Simulation summary

Crystal  Symmetry  Case  Method  Remark  Result  experiment
Ga₂AlPAs₂  Cm  -1% biaxial strain in the (001) plane  GFN1-xTB (tight binding)  -  energy relative to the unstrained cell 1.539 meV/atom; mean in-plane stress, positive in tension -1.111 GPa  -
In₂B₃NAs₄  R3m  -  DFT-PBEsol  -  density of states within about 0.2 eV of the Fermi level 0.200 states/eV per atom  -
Pb2SnSe4  Ama2  on the lattice of Pb2SnS4  DFT-r2SCAN  -  theoretical band gap 1.24 eV  -
Zn₂SSe  P4̄m2  -  DFT-PBE  -  volume 21.8 Å³ per atom  -
Cr₂CN  R3̄m  no spin  DFT (LDA)  -  volume 7.9 Å³ per atom  -
Si₂CGe  P6̄m2  at 8 GPa  rev-vdW-DF2  -  density 4.057 g/cm³; mean distance to the nearest neighbour 2.224 Å; shortest distance from Ge to its first shell of neighbours 2.207 Å; longest distance from Ge to its first shell of neighbours 2.242 Å; change in volume -31.70 %  -
tantala  Cmmm  -2% biaxial strain in the (100) plane  HSE06@PBE  -  theoretical band gap 3.96 eV  unstrained Ta2O5 (phase not stated): band gap 3.9 eV
PdNiIn₂Sn₄  P3̄m1  -  DFT-r2SCAN  doubtful: it includes the strain energy of another functional's geometry  formation energy -0.19 eV per atom  -
zirconium dioxide  P4₂/nmc  +1.5% biaxial strain in the (110) plane  DFT-PBE  doubtful  static dielectric constant 185.5  unstrained ZrO2 (tetragonal, P42/nmc): static permittivity 26 (ceramic, 298 K, at 100 kHz)
Zn₆WTeN₈  Pm  +1.2% uniaxial strain along [001]  DFT-PBEsol  -  volume 12.4 Å³ per atom  -
Ta3V3GaGe  R3  -0.75% biaxial strain in the (10-10) plane  PET-MAD-S 1.6 (machine-learned potential)  -  volume 15.2 Å³ per atom  -
zinc-blende SiGe  F-43m  -  revTPSS  -  formation energy 0.03 eV per atom  -